Calculated properties

SrCa3O4 (space group Cmmm), carriers: electrons / a thermal average over PBEsol's bands (fitted to HSE06's) / electrons' conductivity mass on HSE06's bands 0.598 mₑ
Rb6AlSb3 (space group P21/m) / a thermal average over PBEsol's bands (fitted to HSE06's) / electrons' conductivity mass on HSE06's bands 0.234 mₑ
MgCdSe2 (space group P-4m2) / a thermal average over PBEsol's bands (fitted to HSE06's) / electrons' conductivity mass on HSE06's bands 0.181 mₑ
RbMg4As2P (space group P4/mmm) / a thermal average over PBEsol's bands (fitted to HSE06's) / electrons' conductivity mass on HSE06's bands 0.386 mₑ
YAlN2 (space group Pmc21) / a thermal average over PBEsol's bands (fitted to HSE06's) / electrons' conductivity mass on HSE06's bands 0.331 mₑ
SrZn2O3 (space group Immm) / a thermal average over PBEsol's bands (fitted to HSE06's) / electrons' conductivity mass on HSE06's bands 0.318 mₑ
Zn4OS3 (space group P-43m) / a thermal average over PBEsol's bands (fitted to HSE06's) / electrons' conductivity mass on HSE06's bands 0.231 mₑ
Cs2HgGeTe4 (space group I-42m) / a thermal average over PBEsol's bands (fitted to HSE06's, with spin-orbit coupling) / electrons' conductivity mass on HSE06's bands 0.385 mₑ
BaAu2S2 (space group I41/amd) / a thermal average over PBEsol's bands (fitted to HSE06's, with spin-orbit coupling) / electrons' conductivity mass on HSE06's bands 0.500 mₑ
Ag2S3 (space group Fdd2) / a thermal average over PBEsol's bands (fitted to HSE06's, with spin-orbit coupling) / electrons' conductivity mass on HSE06's bands 0.716 mₑ
Ca2CdP2 (space group Cmc21) / a thermal average over PBEsol's bands (fitted to HSE06's, with spin-orbit coupling) / electrons' conductivity mass on HSE06's bands 0.423 mₑ / holes' conductivity mass on HSE06's bands 0.517 mₑ
Cu2MgSiTe4 (space group I-42m) / a thermal average over PBEsol's bands (fitted to HSE06's, with spin-orbit coupling) / electrons' conductivity mass on HSE06's bands 0.380 mₑ
Sr3CaO4 (space group Cmmm), carriers: electrons / a thermal average over PBEsol's bands (fitted to HSE06's) / electrons' conductivity mass on HSE06's bands 0.576 mₑ
Li2SrSnTe4 (space group I-42m) / a thermal average over PBEsol's bands (fitted to HSE06's, with spin-orbit coupling) / electrons' conductivity mass on HSE06's bands 0.347 mₑ
MgCdZn2S4 (space group I-42m) / a thermal average over PBEsol's bands (fitted to HSE06's) / electrons' conductivity mass on HSE06's bands 0.227 mₑ
AlGeO3 (space group C2/m), carriers: electrons / a thermal average over PBEsol's bands (fitted to HSE06's) / electrons' conductivity mass on HSE06's bands 0.807 mₑ
chalcopyrite MgSnAs2 / a thermal average over PBEsol's bands (fitted to HSE06's) / electrons' conductivity mass on HSE06's bands 0.106 mₑ
2H-WS2 / a thermal average over PBEsol's bands (fitted to HSE06's, with spin-orbit coupling) / electrons' conductivity mass on HSE06's bands 0.549 mₑ
Rb2BaBr4 (space group I-42d) / a thermal average over PBEsol's bands (fitted to HSE06's) / electrons' conductivity mass on HSE06's bands 0.336 mₑ
CdSiP2 (space group I-42d) / a thermal average over PBEsol's bands (fitted to HSE06's, with spin-orbit coupling) / electrons' conductivity mass on HSE06's bands 0.353 mₑ / holes' conductivity mass on HSE06's bands 0.453 mₑ
AgAlTe2 (space group I-42d) / a thermal average over PBEsol's bands (fitted to HSE06's, with spin-orbit coupling) / electrons' conductivity mass on HSE06's bands 0.152 mₑ / holes' conductivity mass on HSE06's bands 0.551 mₑ
BaCaGa4O8 (space group Imm2) / a thermal average over PBEsol's bands (fitted to HSE06's) / electrons' conductivity mass on HSE06's bands 0.379 mₑ
SrBi2O6 (space group P-31m) / a thermal average over PBEsol's bands (fitted to HSE06's) / electrons' conductivity mass on HSE06's bands 0.431 mₑ
tetragonal BaO2 (space group I4/mmm) / a thermal average over PBEsol's bands (fitted to HSE06's) / electrons' conductivity mass on HSE06's bands 0.562 mₑ
HgCd3S4 (space group P-43m) / a thermal average over PBEsol's bands (fitted to HSE06's) / electrons' conductivity mass on HSE06's bands 0.156 mₑ
Nb3SBr4Cl3 (space group P3m1), carriers: electrons / a thermal average over PBEsol's bands (fitted to HSE06's, with spin-orbit coupling) / electrons' conductivity mass on HSE06's bands 3.544 mₑ
LiAgGa2Te4 (space group I-4) / a thermal average over PBEsol's bands (fitted to HSE06's, with spin-orbit coupling) / electrons' conductivity mass on HSE06's bands 0.177 mₑ
NaTbSe2 (space group R-3m) / a thermal average over PBEsol's bands (fitted to HSE06's) / electrons' conductivity mass on HSE06's bands 0.486 mₑ
AgMg2AlTe4 (space group I-42m), carriers: electrons / a thermal average over PBEsol's bands (fitted to HSE06's) / electrons' conductivity mass on HSE06's bands 0.182 mₑ
NaScTe2 (space group R-3m) / a thermal average over PBEsol's bands (fitted to HSE06's) / electrons' conductivity mass on HSE06's bands 0.591 mₑ
Ga3AlP4 (space group I-42m) / a thermal average over PBEsol's bands (fitted to HSE06's) / electrons' conductivity mass on HSE06's bands 0.400 mₑ
Ag2InAlO4 (space group P-3m1) / a thermal average over PBEsol's bands (fitted to HSE06's) / electrons' conductivity mass on HSE06's bands 0.406 mₑ